RPBE on rescaled r²SCAN geometries run on tetragonal ruthenium oxide in P42/mnm, helium trapped by the oxygen vacancy (remark: not checked against measurements; run without spin, though r2SCAN would give the crystal moments; it has a very soft mode at the vacancy, so its vibrations are rough) finished: log10 of the vacancies per host atom needed to trap half of the He (100 °C) = -19.0, log10 of the vacancies per host atom needed to trap half of the He (400 °C) = -10.9, log10 of the vacancies per host atom needed to trap half of the He (800 °C) = -7.2
RPBE on rescaled r²SCAN geometries run on cubic rhodium aluminide in Pm-3m, helium trapped by the aluminum vacancy (remark: not checked against measurements) finished: log10 of the vacancies per host atom needed to trap half of the He (100 °C) = -49.0, log10 of the vacancies per host atom needed to trap half of the He (400 °C) = -26.8, log10 of the vacancies per host atom needed to trap half of the He (800 °C) = -16.5
r²SCAN run on tetragonal titanium aluminide in P4/mmm, helium trapped by the aluminum vacancy (remark: not checked against measurements; run without spin, though r2SCAN would give the crystal moments) finished: log10 of the vacancies per host atom needed to trap half of the He (100 °C) = -30.9, log10 of the vacancies per host atom needed to trap half of the He (400 °C) = -17.7, log10 of the vacancies per host atom needed to trap half of the He (800 °C) = -11.5